crystal, symmetry, case, functional, remark, result
Mn_3/CH3–Si(111) (one CH3 on each top-layer Si atom), -, unreacted on the surface, rev-vdW-DF2, "the same calculation in r2SCAN+rVV10 missed its lab check; may include a change of the surface itself; rests on an intact structure that is metastable against reacting with the surface; the heaped form may be barely stable, or a saddle", E(heaped or upright) − E(flat-lying) 0.13 eV
"AlN(10-10), with one F on each top Al and one H on each top N", -, "etch step *NH + HI(g) → I (on 1 Al) + *NH-H (HI splitting its H-I bond), 0.93 nm² cell", HSE06-D3(BJ)//r²SCAN+rVV10, -, "calculated electronic band gap of the thin slab prior to the step, with surface states included 6.05 eV; pre-reaction highest occupied energy level of the slab with respect to vacuum -9.18 eV; position of the slab's lowest empty level prior to reaction, with the vacuum level set to zero -3.14 eV; calculated thin-slab bandgap (transition state, surface states included) 4.37 eV; calculated gap between the highest occupied and lowest unoccupied levels of the thin slab with adsorbed products, including surface states 4.60 eV"
monoclinic zirconium(IV) oxide, P21/c, "Sc–Sc complex (Sc_{Zr}–Sc_{Zr}), charge -1, spin 1/2, about C1 symmetry, nucleus: O with 2 Zr at 2.02 to 2.05 Å and 1 Sc at 2.15 Å, 2.76 Å from the atom with the most spin", hybrid DFT (HSE06), this charge is never the stable one, Fermi contact hyperfine coupling a_iso of ¹⁷O -2.84 MHz; ¹⁷O anisotropic hfi parameter (A∥ − a)/2 -3.68 MHz; CQ(¹⁷O) 0.70 MHz; asymmetry parameter η 0.40; local spin population from Voronoi analysis 0.019 electrons; local s-channel spin population (PAW-sphere projection) 0.001 electrons
magnesium monoxide, -, "Na–B complex (Na_{Mg}–B_{Mg}), lowest formation energy configuration for each q", hybrid DFT (HSE06), the supercell may bias an open shell's anisotropy; not checked against measurements, "ΔE_form at ε_vol = -1.5% (hydrostatic), q = -1, EF at VBM 107 meV; ΔE_form at ε_vol = +1.5% (hydrostatic), q = -1, EF at VBM -113 meV; formation energy shift for q = -1 at EF = EV under -2% in-plane biaxial strain on (001), energetically preferred orientation 110 meV; E_form(ε = -1%) − E_form(ε = 0), uniaxial σ ∥ [110], q = -1, EF = EV, lowest-energy orientation -35 meV; E_form(ε = +1%) − E_form(ε = 0), uniaxial σ ∥ [110], q = -1, EF = EV, lowest-energy orientation -137 meV"